Computed values

According to one-shot HSE06 on r²SCAN+rVV10 orbitals and geometries, an unsupported 2-cation-layer HfO2 (010) slab cleaved from the antipolar Pbca phase (indexed on a 10.0 × 5.2 × 5.0 Å cell, bare) (remark: not checked against measurements; the film left that phase as it relaxed, and what it became depends on the search; the k-mesh can miss a band edge) has an E_vac − E_VBM averaged over both surfaces of 9.14 eV, an average electron affinity (EA) of the top and bottom surfaces of 3.44 eV and a calculated electronic band gap (counting any surface states) of 5.70 eV.